r²SCAN+rVV10 run on C10H18O4Sn2 (P-1), (100) surface, ending in H (out of H3C2O2) over H2C (out of H3C), H, C, Sn, 2 H, H (out of H3C), H4O, C, H3C, H2C2O2 (out of H3C2O2) and C finished: surface energy = 0.21 J/m²
r2SCAN meta-GGA run on AgMgAlF6 (P-31c), (10-12) surface, ending in 3 F over F finished: surface energy = 0.52 J/m²
r2SCAN meta-GGA run on GaP (gallium monophosphide), (100) surface, outermost layer half a plane of Ga, subsurface P finished: surface energy = 1.26 J/m² [observed: surface energy = 2.6 J/m² (single crystal, (100) face, indentation bend fracture)]
r2SCAN meta-GGA run on corundum-type Mg4Ta2O9 (P-3c1), (10-10) surface, ending in Mg2O2 over O finished: surface energy = 1.36 J/m²
r2SCAN meta-GGA run on GeRhSc (Pnma), (001) surface, outermost layer Sc, subsurface Ge finished: surface energy = 1.87 J/m²
r²SCAN+rVV10 run on chalcopyrite zinc tin diarsenide (I4̄2d), (110) surface, outermost layer As, subsurface ZnSn finished: surface energy = 0.80 J/m²
r2SCAN meta-GGA run on Pd5CdP (P4/mmm), (101) surface, ending in half a plane of Pd over Pd and Pd finished: surface energy = 1.45 J/m²
r²SCAN+U run on SrMgCoF6 (P-31c), (10-10) surface, ending in half a plane of Sr2F4 over MgCo finished: surface energy = 0.81 J/m²
r²SCAN+rVV10 run on GeSbTe₃ (R3̄), (101̄4) surface, outermost layer Te, subsurface Te, Sb and Ge finished: surface energy = 0.33 J/m²
r2SCAN meta-GGA run on TiCrC2 (P63/mmc), (0001) surface, ending in half a plane of Cr over C finished: surface energy = 3.60 J/m²
r²SCAN+rVV10 run on AgInMnTe₃ (Cm), (010) surface, outermost layer AgInMnTe3, subsurface AgInMnTe3 finished: surface energy = 0.41 J/m²
r2SCAN meta-GGA run on alpha-titanium, (0001) surface, outermost layer Ti, subsurface Ti finished: surface energy = 2.20 J/m² [observed: Ti (P63/mmc): mean surface energy = 1.7 J/m²]
r2SCAN meta-GGA run on PdSb2 (Pa-3), (111) surface, ending in 3 Sb over Sb finished: surface energy = 0.92 J/m²
r²SCAN+rVV10 run on PbS (Pnma), (011) surface, ending in S over Pb finished: surface energy = 0.44 J/m²
r2SCAN meta-GGA run on Zn₂SiO₄ (zinc orthosilicate) (I4̄2m), (101) surface, outermost layer O, subsurface Zn finished: surface energy = 0.79 J/m²
r2SCAN meta-GGA run on B-type AlP3O9 (P21/c), (011) surface, ending in AlO3 over P finished: surface energy = 0.84 J/m²
r²SCAN+rVV10 run on La₅Te₄Zn (I4/m), (310) surface, outermost layer La5Te4Zn, subsurface La5Te4Zn finished: surface energy = 0.64 J/m²
r²SCAN+rVV10 run on AsCa₂ (I4/mmm), (110) surface, outermost layer half a plane of Ca, subsurface CaAs finished: surface energy = 0.63 J/m²
r²SCAN+rVV10 run on As₂CdSr₂ (Cmc2₁), (130) surface, outermost layer Sr, subsurface Cd finished: surface energy = 0.79 J/m²
r²SCAN+rVV10 run on C₆H₈ClCuN₂ (C2/c), (100) surface, outermost layer 2 H, subsurface H finished: surface energy = 0.13 J/m²
r2SCAN meta-GGA run on ordered ScMg₀.₅Zn₁.₅ (P3̄m1), (101̄2) surface, outermost layer Sc₂MgZn₃, subsurface Sc₂MgZn₃ finished: surface energy = 1.33 J/m²
r²SCAN+rVV10 run on AlCs₃Te₃ (P2₁/c), (101̄) surface, outermost layer Te, subsurface Cs, Cs, Cs and Al finished: surface energy = 0.28 J/m²
r2SCAN meta-GGA run on AsSc₄Se₄ (I4/m), (110) surface, outermost layer half a plane of As, subsurface Sc finished: surface energy = 0.99 J/m²
r2SCAN meta-GGA run on Gd₂InNi₂ (Cmmm), (001) surface, outermost layer half a plane of Gd, subsurface Ni₂In finished: surface energy = 1.47 J/m²
r2SCAN meta-GGA run on α-MnAs (P63/mmc), (10-12) surface, ending in As over 2 Mn finished: surface energy = 0.83 J/m²
r²SCAN+rVV10 run on As₄Sr₅ (Cmce), (001) surface, outermost layer 2 Sr, subsurface As finished: surface energy = 0.68 J/m²
r²SCAN+rVV10 run on BaAg2SnSe4 (I222), (010) surface, ending in 2 Se over BaAg2Sn finished: surface energy = 0.39 J/m²
r2SCAN meta-GGA run on Al₁₀CeFe₂ (Cmcm), (111) surface, outermost layer half a plane of Fe, subsurface Al finished: surface energy = 1.58 J/m²
r2SCAN meta-GGA run on Fe2Rh4ZnGa (P4/mmm), (001) surface, ending in half a plane of FeZn over 2 Rh finished: surface energy = 2.63 J/m²
r2SCAN meta-GGA run on GaHf₂N (R3̄m), (101̄4) surface, outermost layer Hf, subsurface GaN finished: surface energy = 1.35 J/m²
r2SCAN meta-GGA run on GeO₅Sc₂ (C2/c), (101̄) surface, outermost layer O, subsurface ScO finished: surface energy = 0.94 J/m²
r2SCAN meta-GGA run on SnGe2Si (I-42d), (101) surface, ending in half a plane of Ge over Sn finished: surface energy = 1.07 J/m²